DFT results

Q: What does r2SCAN + SOC give for C₁₄H₈ClCuN₄ in P2/c?
A: The valence spin splitting is 0.00 meV, the valence spin splitting coefficient α is 0.00 eV Å, the conduction spin splitting is 0.00 meV and the conduction spin splitting coefficient α is 0.00 eV Å.

Task: estimate the r2SCAN + SOC result for BiCs₂K in P6₃/mmc.
Answer: valence spin splitting 0.00 meV, valence spin splitting coefficient α 0.00 eV Å, conduction spin splitting 0.00 meV and conduction spin splitting coefficient α 0.00 eV Å

Q: What does r2SCAN + SOC give for C₁₂H₁₂B₂F₄N₄O in P2₁?
A: The valence spin splitting is 0.00 meV and the conduction spin splitting is 0.00 meV.

Q: What does r2SCAN + SOC give for As₃KNa in Fmmm?
A: The valence spin splitting is 0.00 meV, the valence spin splitting coefficient α is 0.00 eV Å, the conduction spin splitting is 0.00 meV and the conduction spin splitting coefficient α is 0.00 eV Å.